LiRuSn4 (I4/mcm) by r2SCAN+rVV10 -> mass per unit volume 7.90 g cm⁻³, decomposition energy (negative if stable) -29 meV atom⁻¹, atomization energy per atom 3.96 eV/atom, Fermi-level density of states 0.37 per eV per atom
Sr2La2O5 (Cmcm), (130) surface, on: cation by r2SCAN (remark: with the H2O split) -> H2O adsorption energy (ΔE_ads) at a cationic metal or metalloid center -1.92 eV, ΔΔE_ads(H2O − NH3) at a metal/metalloid ion site -1.20 eV
In3GaO6 (R-3), F in an interstitial position (F_i) by r2SCAN, against HSE06's band edges -> EC − ED 1.05 eV, acceptor transition level relative to the valence band maximum 1.95 eV, ionisation energy of the defect's deepest level with respect to the closer band edge 1.05 eV
ZnNiGeO4 (Pnma), (100) surface by the study of adsorption in HSE06 (starting from r2SCAN's structures) -> OH adsorption energy (HSE06) 1.65 eV
A15 molybdenum, (211) surface by r2SCAN+rVV10 -> vacuum work function 4.34 eV [experiment: Mo (bcc, Im-3m): work function = 4.6 eV (single crystal, (211) face, clean surface, relative to the tip's average work function, probe-hole field emission microscopy)]
LaRu3B2 (P6/mmm), (11-21) surface by r2SCAN -> vacuum work function 3.44 eV
NbMo (Cmmm), (010) surface by the study of adsorption in HSE06 (starting from r2SCAN's structures) -> CO adsorption energy (HSE06) -2.318 eV
Ga2BiP (I-42d) by HSE06+D3 -> atomic volume 24.3 Å^3/atom